DFT results

Crystal	Space group	Case	Method	Remark	Result	experiment
CdMn2ZnTe4	Cm	+2% biaxial strain in the (001) plane, other dimensions held	PBE	-	maximum atom-resolved spin moment 4.825 μ_B	-
lithium yttrium tantalum oxide Li4YTaO6	No. 5	-	PBE	-	formation enthalpy -2.7 eV/atom	-
calcium tin oxide Ca6SnO8	No. 225	-	SevenNet-0 (machine-learned potential)	-	formation enthalpy -2.8 eV/atom	-
GeSiO4	Pmn21	-	PBE	-	computed smallest valence-to-conduction band gap at the same k-point 2.761 eV	-
tantalum vanadium nitride TaVN2	No. 156	under 1.5 GPa pressure	PBEsol	-	density of states within about 0.2 eV of the Fermi energy 0.408 states/eV per atom; average Fermi velocity 2.640 10⁵ m/s	-
palladium niobium selenide Pd3Nb2Se8	No. 55	-	PET-OMat-S+D3(BJ) (machine-learned potential)	-	formation enthalpy -0.6 eV/atom	-
beta-indium monoselenide	-	-	PET-OMAD-S+D3(BJ) (machine-learned potential)	-	mean atomic volume 28 Å³ per atom	-
GeS	-	sheet, +0.5% biaxial strain in its plane	HSE06@PBE	-	valence band maximum below the vacuum level 5.6 eV	-
ordered Li0.25Na1.75O	No. 12	-	PBEsol	-	average electron effective mass 0.32 m₀	-
orthorhombic tin selenide	No. 62	-	rev-vdW-DF2	-	average electron effective mass 0.14 m₀	-
MgCdZn4O6	P2/m	+1.6% biaxial strain in the (001) plane, other dimensions held	PBEsol	-	average electron effective mass 0.17 m₀	-
TiOCl	-	sheet, on the lattice of VOCl	PBEsol	-	density of states within about 0.2 eV of the Fermi energy 0.467 states/eV per atom	-
tungsten trioxide	No. 221	-	LDA	-	isotropic shear modulus μ (Hill approximation) 133.3 GPa; Young's modulus (Voigt–Reuss–Hill average) 341.2 GPa; relative energy E_rel (reference: P6/mmm structure) -4.56 meV atom⁻¹; isotropic Poisson ratio (VRH) 0.280; longitudinal wave speed c_L in a polycrystal 7.858 km/s	-
ordered CsTa0.5Nb0.5O3	No. 123	-	r²SCAN	-	mean atomic volume 14 Å³ per atom	-
MnVAsP	No. 156	under 3 GPa pressure	PBEsol	-	unit-cell parameter a 3.165 angstrom; lattice parameter c 6.108 angstrom; crystal density 6.637 g/cm³; mean nearest-neighbour (NN) spacing 2.335 angstrom; shortest V nearest-neighbour distance 2.376 angstrom; longest V bond length in the first coordination shell 2.471 angstrom	-
NbWS3Se	P3m1	-	TPSS	doubtful: it includes the strain energy of another functional's geometry	formation enthalpy -0.8 eV/atom	-
cubic BaTiO3	Pm-3m	-	GW (G₀W₀@PBE)	-	computed smallest valence-to-conduction band gap at the same k-point 3.079 eV	band gap 3.41 eV (thermal gap from high-temperature equilibrium conductivity (above 600 C), conductivity minimum vs PO2)
AlSc3N4	Pmmm	-	PBEsol	doubtful	lowest optical phonon frequency at Γ (imaginary shown as negative) 102.2 cm⁻¹	-
magnesium oxide	No. 136	keeping the ZnO lattice	PBEsol	-	stiffness matrix element C33 211.3 GPa; stiffness matrix element C44 41.33 GPa; isotropic Poisson ratio (VRH) 0.360; longitudinal wave speed c_L in a polycrystal 7.776 km/s; S-wave velocity of the polycrystalline material 3.632 km/s; Debye temperature from elastic constants 527.1 K	MgO (periclase, Fm-3m): longitudinal speed of sound 9.7 km/s (298 K, isotropic aggregate (VRH)); unstrained MgO (Fm-3m): Poisson's ratio 0.18 (298 K), Debye temperature 950 K (from elastic constants, approximate value); unstrained MgO (periclase, Fm-3m): transverse speed of sound 5.997 km/s (polycrystal, 298 K, ultrasonic interferometry)
Au4MnO4	I-42m	+1.5% uniaxial strain along [001]	MACE-MPA-0 (machine-learned potential)	-	strain energy E_s 0.444 meV atom⁻¹; tension-positive uniaxial stress 0.609 GPa	-
sodium silver tantalum oxide NaAgTa2O6	No. 146	under 2 GPa pressure	HSE06@PBE	-	computed smallest valence-to-conduction band gap at the same k-point 3.995 eV	-
titanium vanadium oxide TiVO4	No. 119	(001)-plane biaxial strain: +2.4%	PBE	-	mean atomic volume 12 Å³ per atom	-
tantalum niobium sulfide TaNbS5	No. 6	-	PBEsol	-	density of states within about 0.2 eV of the Fermi energy 0.577 states/eV per atom	-
ordered Sn0.25Si0.25Ge0.5	No. 8	(100)-plane biaxial strain: -3%	PBEsol	-	unit-cell parameter a 13.79 angstrom; unit-cell parameter b 3.996 angstrom; lattice parameter c 11.33 angstrom; crystal density 5.102 g/cm³; mean nearest-neighbour (NN) spacing 2.453 angstrom; shortest Sn nearest-neighbour distance 2.547 angstrom	-